r2SCAN+D3(BJ)-ATM run on Ta6Nb2CN3 [P2/m], neutral Ta antisite on the Nb site, 24-atom host supercell, chemical potentials taken from the elemental phases (remark: doubtful: it includes the strain energy of another functional's geometry) finished: ΔEf = 0.0 eV
hybrid DFT (HSE06) run on Ca3Ru4Ga4 [I-43m], neutral Ca vacancy, 33-atom host supercell, chemical potentials taken from the elemental phases (remark: doubtful: it includes the strain energy of another functional's geometry) finished: ΔEf = 3.3 eV
DFT (r2SCAN) run on Hf2Pt3Pd3 [P63/mmc], neutral Pt-on-Pd antisite, 32-atom cell, from the pure elements finished: ΔEf = -0.3 eV
DFT (LDA) run on Sc4BiSe3 [Pmmm], neutral Bi antisite on the Sc site (site 3 of 3), 32-atom host supercell, chemical potentials taken from the elemental phases (remark: doubtful: it includes the strain energy of another functional's geometry) finished: ΔEf = 4.0 eV
optB88-vdW run on MgCd5HgTe7 [P1], neutral Mg antisite on the Cd site (site 2 of 5), 28-atom host supercell, chemical potentials taken from the elemental phases (remark: doubtful: it includes the strain energy of another functional's geometry) finished: ΔEf = -1.1 eV
DFT (r2SCAN) run on MgAu8Ga2 [P-1], neutral Ga vacancy, 33-atom host supercell, chemical potentials taken from the elemental phases finished: ΔEf = 0.5 eV
DFT (PBEsol) run on YPt3P [I4mm], neutral Pt vacancy (12-fold site), 25-atom host supercell, chemical potentials taken from the elemental phases finished: ΔEf = 2.0 eV
WC run on ScZn3InO6 [R3m], neutral Zn vacancy (site 3 of 3), 33-atom host supercell, chemical potentials taken from the elemental phases (remark: doubtful: it includes the strain energy of another functional's geometry) finished: ΔEf = 5.4 eV